First-principles data

compound  symmetry  case  theory  remark  result
titanium zinc indium nitride (Ti₄ZnInN₂)  No. 187  S incorporated on the N sublattice (S_{N}), 1/8 substitution  LDA  -  density of states within about 0.4 eV of the Fermi level 0.518 states/eV per atom
scandium platinum silicide (ScPt₂Si₂)  No. 129  Ta incorporated on the Sc sublattice (Ta_{Sc}), 1/8 substitution  WC  -  density of states within about 0.4 eV of the Fermi level 0.389 states/eV per atom
intermetallic Co₃Cu₂Al₈  No. 65  Fe incorporated on the Co sublattice (Fe_{Co}) (8-fold site), 1/6 substitution  r2SCAN  -  density of states within about 0.4 eV of the Fermi level 0.397 states/eV per atom
intermetallic ZrTa₂Al₄  No. 139  neutral Al-on-Zr antisite (Al_{Zr}), 28 atoms/cell  BLYP  -  density of states within about 0.4 eV of the Fermi level 0.471 states/eV per atom
B20 PtAl  -  Mg incorporated on the Al sublattice (Mg_{Al}), dopant: Mg, 25%  LDA (VWN)  -  density of states within about 0.4 eV of the Fermi level 0.363 states/eV per atom
Ta₃WS₆Se₂  No. 44  neutral Se-on-S antisite (Se_{S}) (next to 2 Ta and 1 W), 24 atoms/cell  rVV10  -  density of states within about 0.4 eV of the Fermi level 0.552 states/eV per atom
intermetallic FeCo₅Ga₆  No. 12  Si incorporated on the Ga sublattice (Si_{Ga}) (next to 6 Co and 2 Fe), 1/12 substitution  PBEsol  -  density of states within about 0.4 eV of the Fermi level 0.554 states/eV per atom
palladium telluride (PdTe₅)  No. 10  Pb incorporated on the Pd sublattice (Pb_{Pd}), 1/4 substitution  r2SCAN  -  density of states within about 0.4 eV of the Fermi level 0.461 states/eV per atom
TaNb2Ge2  P4/mbm  As substituting for Ge, 1 in 12  r²SCAN+SOC  -  density of states within about 0.4 eV of the Fermi level 0.523 states/eV per atom
damiaoite (PtIn₂)  -  -  HSE06  -  density of states within about 0.4 eV of the Fermi level 0.367 states/eV per atom
intermetallic IrCo₃Ni₄  No. 12  neutral Ni vacancy (V_{Ni}) (next to 5 Co, 1 Ir and 6 Ni), 32 atoms/cell  optPBE-vdW  -  density of states within about 0.4 eV of the Fermi level 1.296 states/eV per atom; spin polarisation near the Fermi level -49.68 %; net spin moment of the cell 29.95 μB; largest spin moment on one atom 1.718 μB
A15 Nb₃Pt  No. 223  Lu incorporated on the Pt sublattice (Lu_{Pt}), 1/8 substitution  AM05  -  density of states within about 0.4 eV of the Fermi level 1.050 states/eV per atom
L12 Fe3Pt  Pm-3m  -  HSE12  doubtful: the cells may be in different spin or electronic states, so their differences needn't come from the stated change  density of states within about 0.4 eV of the Fermi level 0.551 states/eV per atom; spin polarisation near the Fermi level -71.59 %
Cr2Ta2C3  P-1  W substituting for Ta, 1 in 10  r²SCAN+SOC  -  density of states within about 0.4 eV of the Fermi level 0.490 states/eV per atom
intermetallic SrCo₂Ga₃  No. 63  Fe incorporated on the Co sublattice (Fe_{Co}), 1/8 substitution  r2SCAN  doubtful: the cells may be in different spin or electronic states, so their differences needn't come from the stated change  density of states within about 0.4 eV of the Fermi level 0.481 states/eV per atom; net spin moment of the cell 12.05 μB
intermetallic Sc₄IrNiCu₂  No. 166  neutral Sc-on-Cu antisite (Sc_{Cu}), 32 atoms/cell  HSEsol  -  density of states within about 0.4 eV of the Fermi level 0.533 states/eV per atom
intermetallic Ti₇Bi  No. 139  -  LDA  -  density of states within about 0.4 eV of the Fermi level 1.405 states/eV per atom
intermetallic MnSn₂  No. 140  Nb incorporated on the Mn sublattice (Nb_{Mn}), 1/8 substitution  HSE06  -  density of states within about 0.4 eV of the Fermi level 0.426 states/eV per atom; spin polarisation near the Fermi level -19.01 %; net spin moment of the cell 25.15 μB; largest spin moment on one atom 4.111 μB
Ta₄Nb₂MoWCo₄  No. 38  -  HSE06  -  density of states within about 0.4 eV of the Fermi level 0.625 states/eV per atom; energy of mixing from Ta2NbMoCo2 and Ta2NbWCo2 in the Fmm2 structure -0.358 meV/atom
beta-LiPb  No. 221  -  rMGGAC  -  density of states within about 0.4 eV of the Fermi level 0.325 states/eV per atom
La2YMn4Sn4  Immm  -  HSE06  not the ground state  density of states within about 0.4 eV of the Fermi level 0.522 states/eV per atom; spin polarisation near the Fermi level -60.52 %; largest spin moment on one atom 4.367 μB
ZrNi5Si  P4/mmm  -  WC  -  density of states within about 0.4 eV of the Fermi level 0.343 states/eV per atom
intermetallic AuGa  No. 62  Si incorporated on the Ga sublattice (Si_{Ga}), dopant: Si, 6.25%  TPSS  -  density of states within about 0.4 eV of the Fermi level 0.280 states/eV per atom
zirconium bismuth antimonide (Zr₆BiSb)  No. 200  Sn incorporated on the Sb sublattice (Sn_{Sb}), 1/8 substitution  rVV10  -  density of states within about 0.4 eV of the Fermi level 1.333 states/eV per atom
Ca₂Cu₄Si₃P  No. 99  -  LDA  -  density of states within about 0.4 eV of the Fermi level 0.262 states/eV per atom
La₃GeN  No. 12  neutral La vacancy (V_{La}) (13-fold site), 30 atoms/cell  PBEsol  -  density of states within about 0.4 eV of the Fermi level 0.622 states/eV per atom
La6BiAs3Te2  P-1  Lu substituting for La (next to 3 As, 2 Bi and 1 Te), 1 in 18  HISS  -  density of states within about 0.4 eV of the Fermi level 0.300 states/eV per atom
intermetallic MgLaPd₂Ga  No. 119  Ca incorporated on the La sublattice (Ca_{La}), 1/5 substitution  optB88-vdW  -  density of states within about 0.4 eV of the Fermi level 0.544 states/eV per atom
intermetallic MgPd₂Ga  No. 123  neutral Ga-on-Pd antisite (Ga_{Pd}), 32 atoms/cell  vdW-DF-C09  -  density of states within about 0.4 eV of the Fermi level 0.362 states/eV per atom
cubic Ti₂C  -  neutral Ti vacancy (V_{Ti}), 24 atoms/cell  r2SCAN  -  density of states within about 0.4 eV of the Fermi level 0.647 states/eV per atom
SrCa3Au4  P4/mmm  neutral Ca vacancy (site 1 of 3), 32-atom cell  r²SCAN+SOC  -  density of states within about 0.4 eV of the Fermi level 0.564 states/eV per atom
intermetallic Cu₄In  No. 15  Mg incorporated on the In sublattice (Mg_{In}), 1/6 substitution  r²SCAN+D3(BJ)-ATM  -  density of states within about 0.4 eV of the Fermi level 0.283 states/eV per atom